First-principles data

BiAlTeO₆ (P312) by DD-RSH-CAM with spin-orbit coupling → computed excess of the smallest direct bandgap over the fundamental bandgap at the DD-RSH-CAM level 0.04 eV
pyrochlore calcium pyroantimonate by r²SCAN+rVV10 → ρ_calc 5.27 g/cm3, formation energy with respect to competing phases 25 meV atom⁻¹, cohesion energy 5.12 eV atom⁻¹
titanyl sulfate (C2/c) by r²SCAN+rVV10 → ρ_calc 3.22 g/cm3, formation energy with respect to competing phases -37 meV atom⁻¹, cohesion energy 5.45 eV atom⁻¹ [lab value: TiO(SO4) (phase not stated): density = 2.96 g/cm³]
Hf₃CuSi₃ (C2/m), (312) surface plane by r²SCAN → vacuum work function 3.92 eV
Ga₂AlAsTe₃ (Cm) by HSE06 → computed lowest direct bandgap 1.38 eV, computed band gap in the presence of spin-orbit coupling 1.17 eV, ρ_calc 5.13 g/cm3, formation energy with respect to competing phases 49 meV atom⁻¹
chalcopyrite zinc silicon arsenide, donors: 5, acceptors: 5, bias: 0.6 by HSE06 with spin-orbit coupling → computed E_g^dir − E_g 0.00 eV, electron density-of-states effective mass on the n side 0.68 mₑ
PbSb2Te4 (R-3m), temperature: 600, bands: hse06, carriers: holes, doping: 19 by AMSET without the carriers' screening of phonons (r²SCAN's bands fitted to HSE06's, with spin-orbit coupling) → POP share of the total hole scattering rate at 600 K (pure crystal) 86 %, hole POP scattering rate at 600 K (undoped crystal) 75.1 per ps, AMSET thermopower at 600 K for 10¹⁹ cm⁻³ hole doping 249 uV/K
Cu2Ga2Te3S (C2) by HSE06 → mean atomic volume 25.2 A^3/atom